| Compound | Symmetry | Case | Theory | Remark | Result |
|---|---|---|---|---|---|
| α-cristobalite SiO2(101) with 4.9 single silanols per nm² | - | band of the Si-O stretch of OH bonded to Si (mixed with the bend of OH bonded to Si; motion of the slab's own bonds; 6 modes per cell) at the reacting site before the step O-H* + SiMe3(OMe) → O-SiMe2(OMe)* + CH4, 1.6 nm² cell | r2SCAN+rVV10 | - | mean bond distance of the stretching bonds 1.630 Å; Cartesian spring constant between the bonded atoms along the internuclear axis 26.3 eV/Å²; weight of the assigned motion in the band 54 % |
| P dopant on the N sublattice at the (10-10)-plane 180° domain wall in wurtzite AlN | - | the zigzag inversion boundary IDB*, charge 0, one defect per 185 Å² of wall | HSE06 on r2SCAN+rVV10 geometries | not checked against measurements | energy of attraction between the defect and the domain wall (negative if they repel) 0.039 eV; absolute energy difference between the two domains 0.000 eV |
| gallium nitride | P6$_{3}$mc, No. 186 | substitutional Mn on the Ga site at the (0001) extrinsic stacking fault, charge -1 | HSE06 on r2SCAN geometries | not checked against measurements | dopant segregation energy at the site closest to the fault plane, taken from the side of the polar fault with the lower dopant energy, negative values meaning segregation is favored 0.177 eV; minimum segregation energy over sites near the planar fault, for the side of the polar fault on which the defect has the lower energy, negative if bound to the fault 0.003 eV |
| ruthenium monosilicide | Pm-3m, No. 221 | in shear on (123) along [-1-11], other stresses relaxed | GGA-PBEsol | - | true shear stress at a shear strain of 1.4% 1.80 GPa; true shear stress at a shear strain of 3.5% 4.71 GPa; true shear stress at a shear strain of 7% 9.89 GPa; true shear stress at a shear strain of 10.5% 14.4 GPa; true shear stress at a shear strain of 14% 17.1 GPa |
| SiH$_{3}$Cl(a) → SiH$_{3}$(a) + Cl(a) on Si-terminated t-WSi$_{2}$(112) predosed to a coverage of 18.5 W atoms/nm² | - | 1.24 nm² cell | r2SCAN+rVV10//rev-vdW-DF2 | the same calculation in rev-vdW-DF2 missed its lab check on clean surfaces' barriers; an adsorbed state may be short-lived; the layer is metastable; no saddle, as the path falls straight to the products; a reactant or product has no intact minimum | proposed-path peak energy vs. separately adsorbed products 1.74 eV |
| antiparallel MgBr$_{2}$/SnSe$_{2}$ heterobilayer (MgBr$_{2}$ on top) sliding from AbC AcB to AbC BaC stacking | - | sites lettered from the bottom, anions in capitals, strained to a common lattice | optB86b-vdW | not checked against measurements; sensitive to the choice of valence shells | layer–layer binding energy per unit area, AbC AcB stacked 16.99 meV Å⁻²; sliding barrier out of AbC AcB stacking 13.25 meV per unit cell; sliding barrier per area out of AbC AcB stacking 1.044 meV Å⁻²; sliding barrier out of AbC BaC stacking 11.91 meV per unit cell; τ$_{max}$ for interlayer sliding out of AbC AcB stacking 231 MPa |
| gaseous AlH(NEt2) | - | name: (diethylamido)hydridoaluminium | G0W0@ωB97X-D3(BJ)//ωB97X-D3(BJ) | not checked against measurements | binding energy of occupied level 7 counted down from the HOMO, degenerate levels counted once 12.8 eV; binding energy of occupied level 8 counted down from the HOMO, degenerate levels counted once 13.1 eV; binding energy of occupied level 9 counted down from the HOMO, degenerate levels counted once 13.6 eV; binding energy of occupied level 10 counted down from the HOMO, degenerate levels counted once 13.9 eV; binding energy of occupied level 11 counted down from the HOMO, degenerate levels counted once 14.5 eV; binding energy of occupied level 12 counted down from the HOMO, degenerate levels counted once 15.6 eV |
| a Si dangling bond (backed by two O and one Si) near the interface of SiO2 on Si(110) | - | 1.4 Å into the amorphous SiO2 from interface 1, total charge 0, reaction: among the atoms of Si• + H2S, a step that breaks S-H and forms Si-H | HSE06 hybrid DFT | one path at one site in one model; a more direct path may be much lower; the products have a lower arrangement; not checked against measurements | reverse barrier 0.34 eV |
| product complex for the gas-phase ligand-exchange reaction PtH(CH$_{3}$)(CO)$_{2}$ + BH$_{3}$ → PtH$_{2}$(CO)$_{2}$ + BH$_{2}$CH$_{3}$ | - | singlet | ωB97X-D3(BJ) | - | d(B–C) for the bond formed by the reaction 1.60 Å; bond order (Mayer) of the B–C bond formed on going from reactants to products 1.15 |
| fluorinated (0001)-oriented alpha-phase Al$_{2}$O$_{3}$, fluorine areal density 10.2×10¹⁴ cm⁻² | - | ligand transfer F* + HI → I* + HF, which hands I to a top Al atom (originally bonded to 2 O and 2 F), 1.37 nm² cell | HSE06-D3(BJ)//r2SCAN+rVV10 | r2SCAN+rVV10 missed its lab check on barriers; a lower path may exist; a more strongly bound state lies off this path; the starting site has a lower form | effective barrier including desorption, defined as the largest rise from any state to a later state 0.43 eV |
| tetragonal (P42/nmc) ZrO2 with Y on 6.25% of the cation sites and Mo on 3.12% of the cation sites | - | stress-free, one quasi-random Zr29Y2MoO64 cell | r2SCAN+rVV10 | not checked against measurements | direction-averaged optical permittivity 5.10 |
| reaction MoOCl4(g) + 4/3 NH3(g) → Mo(s) + 1/6 N2(g) + NO(g) + 4 HCl(g) | - | - | optB88-vdW//rev-vdW-DF2 | this method missed its lab check, putting depositions too far uphill | reaction energy (electronic) 5.51 eV; Gibbs free energy change at 200 °C for gaseous reactants and products each at 1 bar 3.25 eV; Gibbs free energy change at 300 °C for gaseous reactants and products each at 1 bar 2.87 eV; Gibbs free energy change at 400 °C for gaseous reactants and products each at 1 bar 2.49 eV |
| Mo(110)/monoclinic HfO$_{2}$(010)/Mo(110) with an excess of 5.6 O atoms nm⁻² | - | O atom (bonded to 4 Hf at 2.15 to 2.33 Å; 2.4 Å from the defect's centre; 4.1 Å into the monoclinic HfO2(010) from the electrode's outer plane) at H on O's site (1.8 Å into the monoclinic HfO2(010) from the electrode's outer plane) in a stack | LAK ΔSCF on r2SCAN geometries | atoms' shifts narrowly missed their lab check; one small model of the interface | O 1s core-level shift relative to the same atom in the defect-free structure 0.19 eV |
| ZrO$_{2}$(-111) (monoclinic, hydroxylated, bridging OH at 4.5 nm⁻²) | - | Ga atom (bonded to 3 C, and to O of the surface) of intact adsorbed GaMe3, coverage 0.75 per nm² | HSE06 ΔSCF on r2SCAN+rVV10 geometries | its lab check passed, but had no case like this; its calibration, in a metal, may not carry over; a bond of the surface opens | Ga 2p3/2 binding energy (referenced to the vacuum level of the adsorbate-free surface, calibrated to one measured line) 1120.69 eV |
| SiGe cluster model SiH$_{2}$(GeH$_{3}$)-H undergoing Si-H oxidation by H$_{2}$SO$_{5}$ in water | - | 3 further explicit waters, etchant at 1 mol/L, its parts already together, one-step oxidation | r2SCAN-D4/SMD//B3LYP-D4 | this method missed its lab check | ΔG(separated reactants → reactant complex) at 25 °C 31.7 kJ/mol; Gibbs free energy of activation relative to the separated reactants at 25 °C (Si–O and H–O forming, Si–H and O–O breaking, 2 H transferred) 74.1 kJ/mol; Gibbs free energy of the product complex relative to the separated reactants at 25 °C -390.4 kJ/mol |
| the gas-phase dissociation Ti(OMe)4(AsH3) → Ti(OMe)4 + AsH3 | - | - | r2SCAN-D4//ωB97X-D3(BJ) | not checked against measurements | bond cleavage energy at 0 K 0.11 eV |
| Zr$_{4}$Al$_{3}$ | P6/mmm, No. 191 | complex of an O interstitial and an Al-site vacancy | RPBE + defect scattering theory | not checked against measurements | Δρ$_{0}$,avg/c in the dilute limit 34.6 μΩ cm per at.% |
| ZrB2 | P6/mmm | Bi on B's site, rich limits set by the pure elements or spontaneous vacancies, ignoring other compounds | r2SCAN meta-GGA | not checked against measurements; may not be converged with the cell's size | solution energy of Bi under Zr-rich conditions, relative to bulk Bi 8.43 eV; solution energy of Bi under B-rich conditions, relative to bulk Bi 10.03 eV |
| homogeneous gas-phase protolytic reaction between SnCl$_{4}$ and CH$_{3}$SH producing Sn(CH$_{3}$S)Cl$_{3}$ and HCl | - | - | ωB97X-D3(BJ) | - | molar reaction entropy Δ$_{r}$S at T = 298 K and p = 1 bar -2.2 J/(mol K); vibrational zero-point term in Δ$_{r}$H -3.7 kJ/mol |
| aqueous cleavage of the Si-O bond of Si(OH)2F-OH by F⁻ with NH4⁺ | - | 3 further explicit waters, etchant at 1 mol/L, its parts already together, associative path | PBE0-D3(BJ)/SMD//B3LYP-D4 | this method missed its lab check; a structure keeps a stray imaginary mode | G$_{rel}$ of intermediate 2 (adduct, 25 °C, reference: reactants at infinite separation) 43.6 kJ/mol |
| diniobium nitride | P-31m, No. 162 | Ga-on-N substitution, the lowest of the inequivalent sites | r2SCAN meta-GGA | - | Bader charge on Ga -1.22 e; magnetic moment on the Ga atom 0 μ_B; trace of the relaxation volume tensor 16.1 Å3; d$_{min}$(Ga-Nb) 2.42 Å; d$_{min}$(Ga-N) 3.14 Å |
| titanium disilicide | Cmcm, No. 63 | (001) slab, C49 structure, axes a < c < b, 17.8 Å slab, relaxed in the 1×1 cell, cut between atomic planes 1.78 Å apart, with Ti and Si outermost on both sides, for the Ti atom 0.19 Å below the outermost atom | r2SCAN meta-GGA | - | z − z$_{bulk}$ (z along the outward surface normal) -0.09 Å; magnitude of the lateral shift from the unrelaxed bulk position 0.02 Å; Bader effective charge Q 1.25 e; d$_{min}$(Ti-Si) 2.52 Å |
| one Ni adatom on the Al(111) surface biaxially compressed by 3% | - | - | r2SCAN+rVV10 | not checked against measurements | hopping barrier along the easiest diffusion direction 0.040 eV; activation barrier for atomic exchange between the adatom and the surface layer 0.479 eV |
| H-terminated Si(100)-(2×1) (one H per dimer atom) after addition of 5.1 HCl per nm² | - | recoil ejection of SiH3 from the surface, kick along the outward normal to the group SiH3 as a whole, which has 1 Si-Si bond to the surface and whose Si lies 2.39 Å below the highest atom, 1.18 nm² cell at 0 K | RPBE on r2SCAN geometries | the same calculation in r2SCAN missed its lab check on differences between elements' cohesive energies | energy required to fully detach neutral SiH$_{3}$ without re-optimisation of either fragment 2.27 eV |
| hafnium diboride | P6/mmm, No. 191 | V impurity, rich limits set by the pure elements or spontaneous vacancies, ignoring other compounds | optB86b-vdW on r2SCAN geometries | the same calculation in r2SCAN missed its lab check; may not be converged with the cell's size; this route is in doubt | activation energy for Hf-vacancy-mediated diffusion at equilibrium under Hf-rich conditions, referenced to the most stable site 10.39 eV; activation energy for Hf-vacancy-mediated diffusion at equilibrium under B-rich conditions, referenced to the most stable site 7.26 eV |
| reaction Co(iPr-dad)2* → Co(iPr-dad)* + iPr-dad* on Co/Si-terminated CoSi(100) precovered with 0.6 iPr-dad per nm² | - | 1.56 nm² cell, iPr-dad: 1,4-diisopropyl-1,4-diazabutadiene | r2SCAN+rVV10//rev-vdW-DF2 | the same calculation in rev-vdW-DF2 missed its lab check on clean surfaces' barriers; the energy of spin polarization is rev-vdW-DF2's; close to its periodic image, so may depend on the cell's size; a lower path may have been missed; only an estimate, as no saddle converged; the slab's lower magnetic state isn't used; may be off by tenths of an eV, from the treatment of spin | reaction barrier measured from the adsorbed reactant 1.65 eV |
| monoclinic hafnium oxide | P2$_{1}$/c, No. 14 | complex of a W-on-Hf substitution and an Y-on-Hf substitution, charge -1, spin 1, about C1 symmetry, nucleus: W with 7 O at 1.99 to 2.19 Å, part of the defect and with the most spin | HSE06 hybrid DFT | transition-metal guests' couplings missed their lab check; much of the isotropic part may be the PAW potential's error; the PAW potential made test molecules' isotropic parts too large; the orbital term is left out, and may be large; the isotropic part lacks core polarization; in a test radical the isotropic part was over 25% off the all-electron value | ¹⁸³W isotropic hyperfine coupling constant -179 MHz |
| H interstitial adjacent to the Ga-terminated GaAs(001)/HfO$_{2}$ interface | - | 0.7 Å into the amorphous HfO2 from interface 2, the lower cation-terminated (001) face of GaAs against HfO2, bonded to 1 O at charge +1, bonded to 1 O at charge -1, Fermi level at the VBM of GaAs, against H2 molecules | HISS | one site in one model; not checked against measurements | formation energy of the +1 charge state -1.62 eV |
| gas-phase abstraction Rh(EtCp)(chd) + OH → Rh(cyclo[CH2CHCHCHCHCH])(EtCp) + H2O | - | chd: 1,3-cyclohexadiene | ωB97X-D3(BJ) | - | molar reaction entropy Δ$_{r}$S at T = 298 K and p = 1 bar 17.0 J/(mol K); vibrational zero-point term in Δ$_{r}$H -1.8 kJ/mol |
| clean 4H-SiC(11-20) surface | - | surface Si atom (bonded to 3 C, and to C and Zn of the adsorbate; level with the adsorbate-free surface's top heavy atom) beside reacted ZnEt2 (split into C2H5Zn (on C and Si) and C2H5 (on Si)), coverage 0.93 per nm² | r2SCAN on r2SCAN+rVV10 geometries | other products may be lower | Bader charge on Si in the ground state 2.75 e; QTAIM charge of Si in the presence of the core hole, including the hole's charge 1.69 e |
| amorphous In-Ga oxide (In:Ga = 1:5) | - | Ga atom (bonded to 5 O at 1.86 to 2.10 Å), defect-free, quenched sample 5 | LAK on r2SCAN geometries | such values missed their lab check; a learned potential made the glass | ⁷¹Ga quadrupole coupling constant (C_Q) -13.1 MHz |
| cubic boron arsenide | - | complex of an As antisite on the B site and a B-site vacancy, in its lowest form at each charge | HSE06 hybrid DFT | not checked against measurements | formation energy relative to the unstrained crystal at -1.5% hydrostatic volume strain, charge -1, Fermi energy at the valence band edge 165 meV; formation energy relative to the unstrained crystal at +1.5% hydrostatic volume strain, charge -1, Fermi energy at the valence band edge -170 meV; change in defect formation energy at -2% biaxial strain in the (001) plane, most favorable orientation, charge state -1, Fermi level at the VBM 175 meV; change in defect formation energy at +2% biaxial strain in the (001) plane, most favorable orientation, charge state -1, Fermi level at the VBM -594 meV; formation enthalpy change of the defect in charge state -1 with uniaxial loading along [110] to -1% strain, preferred orientation, Fermi energy at the valence-band edge -16 meV; formation enthalpy change of the defect in charge state -1 with uniaxial loading along [110] to +1% strain, preferred orientation, Fermi energy at the valence-band edge -172 meV |